Calculated properties

Crystal & Symmetry & Case & Theory & Calculated band gap [eV] \\
\hline
Cu5Co2 & Immm & - & HISS & 0.00 \\
RbAuTe & P63/mmc & (11-20) surface, 4.7 Å film & hybrid DFT (HSE06) & 2.11 \\
Ga2TeS & - & 2D sheet & hybrid DFT (HSE06) & 2.31 \\
Co7Fe & P-6m2 & (11-20) slab, 4.9 Å thick film & DFT-PBEsol & 0.00 \\
PtCuCaGe2 & I-4m2 & (100) slab, 4.2 Å thick film & hybrid DFT (HSE06) & 0.00 \\
AuAg3S2 & Ibam & (010) slab, 19.0 Å thick film & hybrid DFT (HSE06) & 1.83 \\
magnesium tetraboride & Pnma & (001) slab, 3.7 Å thick film & DFT-PBEsol & 0.00 \\
Al5Ni4Nb & P4/mmm & (110) slab, 8.1 Å thick film & hybrid DFT (HSE06) & 0.00 \\